First-principles data

Compound	Space group	Functional	G [GPa]	Tensile modulus [GPa]
orthorhombic NiVB	Cmcm	r2SCAN meta-GGA	163	405
rhombohedral OsCa18O19	R-3	r2SCAN meta-GGA	80	197
rhombohedral Al7Ga2	R-3m	r2SCAN meta-GGA	34	91
Y12Co35GaB24	Cmmm	r2SCAN meta-GGA	137	335